* Ag2Au2Sn [Cm]: DFT-PBEsol density of states N(E) averaged over approximately EF ± 0.4 eV 0.286 states/eV per atom, modulus of rigidity (Hill average) 24.55 GPa, Young's modulus E in the Hill approximation 68.98 GPa, Ag4Sn–Au4Sn mixing energy (I4/m endmembers as reference) -36.38 meV per atom, Poisson's ratio (Voigt–Reuss–Hill average) 0.405, longitudinal sound velocity vl (polycrystalline) 3.372 km s⁻¹
* MoPd3Rh5 [Imm2]: hybrid DFT (HSE06) (remark: doubtful: it includes the strain energy of another functional's geometry) ΔHf -0.10 eV per atom
* HgZn2O3 [Fdd2]: PET-OMat-S (machine-learned potential) mean atomic volume 14.1 Å³ per atom
* HfRhPtAl [I-4m2]: DFT (r2SCAN) lattice constant a 4.121 Å, c-axis lattice parameter 7.413 Å
* Zn4S2SeTe [P3m1], substitutional Br impurity at the Te site (Br_{Te}) (site 1 of 2), 1 in 8: DFT (r2SCAN) lattice constant a 3.990 Å, c-axis lattice parameter 26.21 Å, doped-site bond distance d_avg, averaged over the 4 nearest neighbours 2.711 Å, ΔV/V (per-atom volumes) 0.302 %
* SiTe [C2], sheet, 1 layer: HSE06+D3 theoretical min. direct gap 1.242 eV
* Ag2CdSnS2Se2 [Fmm2]: vdW-DF2 (remark: doubtful: it includes the strain energy of another functional's geometry) ΔHf -0.35 eV per atom
* Sc2Pt4Zn3 [C2/m]: SCAN+rVV10 density of states N(E) averaged over approximately EF ± 0.4 eV 0.317 states/eV per atom